DFT results

a-InGaZnO4 at a low density of 5.53 g/cm³, Ga atom (bonded to 4 O; 3.76 Å from the defect) at interstitial H (charge +1; as a hydroxyl; nearest metals Zn at 2.3 Å, Zn at 2.4 Å, In at 2.5 Å, Ga at 2.7 Å and Ga at 3.4 Å); DFT-r2SCAN (remark: not checked against measurements; a learned potential made the glass; without the cell's charged background, about 0.2 eV higher per unit of positive charge; with the core hole its sign may differ); initial-state Ga 1s binding-energy shift (relative to its element's mean in the defect-free film): -0.04 eV; initial-state Ga 1s binding-energy shift (relative to the same atom without the defect): 0.09 eV
amorphous Ga2O3, Ga atom (bonded to 4 O; 3.14 Å from the defect) at an O vacancy (charge +2; the missing O was bonded to 4 Ga; nearest metals Ga at 1.9 Å, Ga at 2.1 Å, Ga at 2.4 Å, Ga at 2.6 Å and Ga at 3.1 Å); DFT-r2SCAN (remark: not checked against measurements; a learned potential made the glass; without the cell's charged background, about 0.2 eV higher per unit of positive charge; with the core hole its sign may differ); initial-state Ga 1s binding-energy shift (relative to its element's mean in the defect-free film): -0.03 eV; initial-state Ga 1s binding-energy shift (relative to the same atom without the defect): 0.15 eV